Computed values

According to transition-state theory on r²SCAN+rVV10, the reaction HfCl4 → HfCl3* + Cl* on a-HfO2 with 6.7 F/nm² (cell footprint 1.19 nm², gas pressure set to 10 Pa) (remark: this method missed its lab check on sticking probabilities; a lower path may exist; an unconfirmed saddle; includes a rearrangement of the surface; one patch of a glass that a learned potential made; the product can fall back, so it assumes a further step that takes 1 s; the saddle may be that of another motion; the slab has a lower form; with estimated vibrations) has a log10 of the site-normalized net reaction rate in s⁻¹ at 150 °C, with competing channels neglected of 0.3, a log10 of the site-normalized net reaction rate in s⁻¹ at 250 °C, with competing channels neglected of 0.2, a log10 of the site-normalized net reaction rate in s⁻¹ at 350 °C, with competing channels neglected of 0.2 and a log10 of the site-normalized net reaction rate in s⁻¹ at 450 °C, with competing channels neglected of -0.6.
According to transition-state theory on r²SCAN+rVV10, the reaction Ru(EtCp)2 → C14H17Ru* + H* (by C-H scission; Ru(EtCp)2 = bis(ethylcyclopentadienyl)ruthenium) at a full inhibitor layer of butanethiol (bound by BuSH → C4H9S* + ½ H2; 5.9 per nm²) on clean Cu(100) surface (cell footprint 1.01 nm², gas pressure set to 10 Pa) (remark: not checked against measurements; a surface atom is drawn up, over an unknown barrier; from a constrained structure, not a true saddle; its electronic state is in doubt; with estimated vibrations) has a log10 of the reactive sticking probability at 250 °C of -43.0.
At the transition-state theory on optB88-vdW//r²SCAN+rVV10 level, H2O adsorbed on a full inhibitor layer of methanethiol (bound by MeSH → CH3S* + ½ H2; 8.1 per nm²) on clean W(110) surface (cell footprint 1.48 nm², gas pressure set to 10 Pa) (remark: r2SCAN+rVV10 missed its lab check on layers' densities and losses) shows a log10(θ) at adsorption-desorption equilibrium for the intact molecule, 250 °C, reactions ignored of -8.7.
According to transition-state theory on optB88-vdW//r²SCAN+rVV10, the reaction Ru(acac)3 → C15H20O6Ru* + H* (by C-H scission; Ru(acac)3 = tris(acetylacetonato)ruthenium) at a full inhibitor layer of aniline (bound by aniline → C6H6N* + ½ H2; 1.9 per nm²) on clean Ru(0001) surface (cell footprint 1.57 nm², gas pressure set to 10 Pa) (remark: not checked against measurements; from a constrained structure, not a true saddle; the top may be a constrained point on the way into the layer; with estimated vibrations) has a lg(k/s⁻¹) for the reaction starting from the adsorbed state, 250 °C of 6.3, a log10 of the reverse rate constant in s⁻¹ at 250 °C of 6.3 and a log10 of the reactive sticking probability at 250 °C of -2.2.
At the transition-state theory on optB88-vdW//r²SCAN+rVV10 level, RuO4 adsorbed on a full inhibitor layer of methanesulfonic acid (bound by MeSO3H → CH3SO3* + ½ H2; 5.6 per nm²) on bare TiN(100) (1.78 nm² cell) (remark: not checked against measurements; its electronic state is in doubt; the adsorbed precursor is ionized, so this holds only at about one per cell; with estimated vibrations) shows an Arrhenius E_des for intact molecular desorption at 250 °C of 0.64 eV, a log10 of the rate constant for non-dissociative desorption in s⁻¹ at 150 °C of 7.8, a log10 of the rate constant for non-dissociative desorption in s⁻¹ at 250 °C of 9.2 and a log10 of the rate constant for non-dissociative desorption in s⁻¹ at 350 °C of 10.2.
According to transition-state theory on optB88-vdW//r²SCAN+rVV10, HfCl4 adsorbed on a full inhibitor layer of octylphosphonic acid (bound by OctPO3H2 + OH* → PC8H18O3* + H2O; 4.1 per nm²) on a-SiO2 with a surface OH coverage of 4.1 per nm² (simulation cell cross-section 1.45 nm²) (remark: not checked against measurements; one patch of a glass that a learned potential made; the slab has a lower form; with estimated vibrations) has an Arrhenius E_des for intact molecular desorption at 250 °C of 0.52 eV, a log10 of the rate constant for non-dissociative desorption in s⁻¹ at 150 °C of 10.2, a log10 of the rate constant for non-dissociative desorption in s⁻¹ at 250 °C of 11.4 and a log10 of the rate constant for non-dissociative desorption in s⁻¹ at 350 °C of 12.2.
At the transition-state theory on ωB97M-V//r²SCAN+rVV10 level, the reaction O-H* + MoO2Cl2 → O-MoO2Cl* + HCl at a full inhibitor layer of (dimethylamino)dimethyl(3,3,3-trifluoropropyl)silane (bound by SiMe2(C2H4CF3)(NMe2) + H* → SiC5H10F3* + C2H7N; 1.8 per nm²), less one molecule per cell, on a-Al2O3 with a surface OH coverage of 7.2 per nm² (cell footprint 1.11 nm², gas pressure set to 10 Pa) (remark: not checked against measurements; one patch of a glass that a learned potential made; the slab has a lower form; with estimated vibrations) shows a log10 of the site-normalized net reaction rate in s⁻¹ at 250 °C, with competing channels neglected of 3.6, a log10 of the site-normalized net reaction rate in s⁻¹ at 400 °C, with competing channels neglected of 3.1 and a log10 of the site-normalized net reaction rate in s⁻¹ at 550 °C, with competing channels neglected of 2.5.
According to transition-state theory on r²SCAN+rVV10, the reaction RuCp2 → Ru(C5H5)* + C5H5* (RuCp2 = bis(cyclopentadienyl)ruthenium) on amorphous MoO3 with 4.1 OH per nm² (a model of molybdenum's native oxide) (1.46 nm² cell, gas at 10 Pa) (remark: this method missed its lab check on sticking probabilities; a higher saddle may lie on the way; a lower path may exist; a structure isn't fully relaxed; an electron probably moves on adsorption; one patch of a glass that a learned potential made; the adsorbed molecule is an ion; the path was followed in a higher electronic state; the saddle covers only part of the step; with estimated vibrations) has a log10 A (s⁻¹), reaction from the adsorbed state, 250 °C of 11.7 and a lg(k/s⁻¹) for the reaction starting from the adsorbed state, 250 °C of -16.2.
At the rev-vdW-DF2//r²SCAN+rVV10 level, the reaction MoF6 → MoF5* + F* on Mo(110) with a (2×1) overlayer of 0.5 ML O in threefold hollow sites (simulation cell cross-section 1.12 nm²) (remark: not checked against measurements) shows a ΔE_rxn (separated reactants → adsorbed products) of -1.83 eV.
According to transition-state theory on optB88-vdW//r²SCAN+rVV10, the reaction Ru(cymene)(chd·H)* + H2 → RuH(cymene)(chd·H)* + H* (with that H on an atom that held the fragment) on amorphous Si3N4 with 4.3 NH2 and 4.3 NH per nm², carrying the product of N-H* + Ru(cymene)(chd) → N-Ru(cymene)(chd·H)* (cell footprint 1.16 nm², gas pressure set to 10 Pa) (remark: not checked against measurements; a lower path may exist; its edge-sharing tetrahedra may be unusually reactive; one patch of a glass that a learned potential made; the product can fall back, so it assumes a further step that takes 1 s; the reference surface relaxed to a lower form; the slab has a lower form; the surface rearranged as it relaxed; with estimated vibrations) has a log10 of the site-normalized net reaction rate in s⁻¹ at 150 °C, with competing channels neglected of -15.8, a log10 of the site-normalized net reaction rate in s⁻¹ at 250 °C, with competing channels neglected of -14.9, a log10 of the site-normalized net reaction rate in s⁻¹ at 350 °C, with competing channels neglected of -14.4 and a log10 of the site-normalized net reaction rate in s⁻¹ at 450 °C, with competing channels neglected of -14.0.